Calculated properties

Within r²SCAN ΔSCF on r²SCAN+rVV10 geometries, a surface O atom (bonded to Si, and to Si of the adsorbate; 0.1 Å above the adsorbate-free surface's top heavy atom) beside the adsorbed product of the step O-SiH2(NHtBu)* + OH → O-SiH(NHtBu)(OH)* + H (earlier: SiH2(NHtBu)2 binds at O-H and loses NHtBu as tBuNH2) on low-cristobalite SiO2 (101) facet terminated by single silanols at 4.9/nm² (adsorbate coverage of 0.61 per nm²) (remark: its lab check passed, but had no case like this; the product may have lower forms) is found to have a binding energy Eb of the oxygen 1s level with respect to the vacuum level of the surface without adsorbates (calibrated to one measured line) of 537.86 eV, an O 1s BE shift from the substrate signal of -0.12 eV, an O 1s core-level shift excluding final-state screening, relative to the same line of the substrate of -0.15 eV and a ΔBE_final(O 1s) vs. substrate peak of 0.03 eV.
Sn on W's site in WO3 (space group P21/c) was studied in HSE06 hybrid DFT (remark: the host's gap is unsure), where its (-2/-3) level's depth below the conduction band minimum equals 0.35 eV.